Calculations on La2CoNi (P-6m2, hexagonal) ((2+2) SL) with GGA-PBEsol (remark: doubtful) yield a DOS within ~0.4 eV of E_F of 0.881 states/eV per atom.

Calculations on SrIrO3 (Cmcm, orthorhombic) with OFR2 yield a DOS within ~0.4 eV of E_F of 0.470 states/eV per atom, a spin polarisation near the Fermi level of -7.51 % and a maximum site-projected spin moment of 0.322 Bohr magnetons.

With GGA-PBEsol, we obtain for Y3PTe2 (P-3m1, trigonal) a DOS within ~0.4 eV of E_F of 0.463 states/eV per atom.

Calculations on TiCoRhSi (Cmmm, orthorhombic) ((2+2) SL) with GGA-PBEsol yield a DOS within ~0.4 eV of E_F of 0.652 states/eV per atom.

With GGA-PBEsol, we obtain for KGaOS (Pmm2, orthorhombic) a DOS within ~0.4 eV of E_F of 0.091 states/eV per atom.

Calculations on FeCoZnSi (Pmma) (2 + 2 superlattice) with MS1 yield a DOS within ~0.4 eV of E_F of 0.415 states/eV per atom, a spin polarisation near the Fermi level of 8.33 % and a maximum site-projected spin moment of 0.554 Bohr magnetons.

Calculations on Cu3Ni3Li2 (R-3m, rhombohedral) ((2+2) SL) with GGA-PBEsol yield a DOS within ~0.4 eV of E_F of 0.870 states/eV per atom, a spin polarisation near the Fermi level of -22.52 % and a maximum site-projected spin moment of 0.257 Bohr magnetons.

Calculations on WAs (Pnma, orthorhombic) with GGA-PBEsol yield a DOS within ~0.4 eV of E_F of 0.516 states/eV per atom.

With OFR2, we obtain for HfCuGa (P63/mmc, hexagonal) a DOS within ~0.4 eV of E_F of 0.608 states/eV per atom.

Calculations on AgHgGa2O4 (P-6m2) with GGA-PBEsol yield a DOS within ~0.4 eV of E_F of 0.282 states/eV per atom.

Calculations on Ta2Nb2C3 (R-3m, rhombohedral) ((2+2) SL) with r²SCAN+SOC yield a DOS within ~0.4 eV of E_F of 0.286 states/eV per atom.

With WC, we obtain for C15 TiCo2 (Fd-3m) a DOS within ~0.4 eV of E_F of 1.418 states/eV per atom.

Calculations on Ta2Rh2CuAu (P4mm, tetragonal) ((1+1) SL) with GGA-PBEsol yield a DOS within ~0.4 eV of E_F of 0.619 states/eV per atom.

Calculations on Sc2SnS (R-3m, rhombohedral) with r²SCAN yield a DOS within ~0.4 eV of E_F of 0.547 states/eV per atom.

With r²SCAN, we obtain for ScNbC2 (P63/mmc, hexagonal) a DOS within ~0.4 eV of E_F of 0.252 states/eV per atom.

With SCAN+rVV10, we obtain for AgCu2 (Cmcm, orthorhombic) a DOS within ~0.4 eV of E_F of 0.290 states/eV per atom.

With r²SCAN, we obtain for Cu3FeSe2S2 (P-42m) (2 + 2 superlattice) a DOS within ~0.4 eV of E_F of 0.466 states/eV per atom, a spin polarisation near the Fermi level of 70.31 %, a Hill-averaged shear modulus G_H of 20.17 GPa, a VRH-averaged elastic modulus E of 51.54 GPa, a maximum site-projected spin moment of 3.140 Bohr magnetons and an atomic orbital magnetic moment (most magnetic element) of 0.036 Bohr magnetons.

With r²SCAN, we obtain for CoSi (C2/m) a DOS within ~0.4 eV of E_F of 0.508 states/eV per atom.

With r²SCAN, we obtain for InAlNSb (P-4m2, tetragonal) a DOS within ~0.4 eV of E_F of 0.246 states/eV per atom.

Calculations on VMoB3 (C2/m) (2 + 2 superlattice) with r²SCAN yield a DOS within ~0.4 eV of E_F of 0.370 states/eV per atom.

Calculations on Zr2Sn2S5Se2Te (P3m1) (4 + 4 superlattice) with rev-vdW-DF2 yield a DOS within ~0.4 eV of E_F of 0.204 states/eV per atom.

With GGA-PBEsol, we obtain for Ni2CuSn (Amm2, orthorhombic) a DOS within ~0.4 eV of E_F of 0.585 states/eV per atom.

Calculations on Ti3Sn (Pm-3m, cubic) with TM yield a DOS within ~0.4 eV of E_F of 1.464 states/eV per atom.

Calculations on Nb2Co3Ge (P63/mmc, hexagonal) with GGA-PBEsol yield a DOS within ~0.4 eV of E_F of 1.183 states/eV per atom.